Simulation summary

Compound & Case & Method & Remark & Total ionization cross section at an incident electron energy of 200 eV [Å²] & Total ionization cross section at an incident electron energy of 500 eV [Å²] & Total ionization cross section at an incident electron energy of 1000 eV [Å²] \\
\hline
gaseous TiF4(OH2) & name: aquatetrafluorotitanium & binary-encounter-Bethe (BEB) theory on Hartree-Fock orbitals with an ωB97M-V threshold & not checked against measurements; Hartree-Fock's electronic state may differ from DFT's & 7.88 & 5.31 & 3.41 \\
gaseous GaF3(C2H4) & name: (ethylene)trifluorogallium & binary-encounter-Bethe (BEB) theory on Hartree-Fock orbitals with an ωB97M-V threshold & not checked against measurements & 8.61 & 5.70 & 3.67 \\
gaseous NF2Cl & name: chlorodifluoroamine & binary-encounter-Bethe (BEB) theory on Hartree-Fock orbitals with an ωB97M-V threshold & not checked against measurements & 5.45 & 3.48 & 2.19 \\
gaseous SF5Cl & name: chloropentafluorosulfur & binary-encounter-Bethe (BEB) theory on Hartree-Fock orbitals with an ωB97M-V threshold & not checked against measurements & 8.65 & 5.69 & 3.62 \\
gaseous BOCl2 & name: dichlorooxoboron & binary-encounter-Bethe (BEB) theory on Hartree-Fock orbitals with an ωB97M-V threshold & not checked against measurements; its ionization threshold is unsure & 6.59 & 3.91 & 2.38 \\
gaseous InF3(CO) & name: carbonyltrifluoroindium & binary-encounter-Bethe (BEB) theory on Hartree-Fock orbitals with an ωB97M-V threshold & not checked against measurements & 8.15 & 5.50 & 3.54 \\
gaseous MoO2HCl & name: chlorohydridodioxomolybdenum & binary-encounter-Bethe (BEB) theory on Hartree-Fock orbitals with an ωB97M-V threshold & not checked against measurements; Hartree-Fock's electronic state may differ from DFT's & 7.87 & 4.82 & 2.98 \\
gaseous TeO2F2 & name: difluorodioxotellurium & binary-encounter-Bethe (BEB) theory on Hartree-Fock orbitals with an ωB97M-V threshold & not checked against measurements & 6.58 & 4.27 & 2.69 \\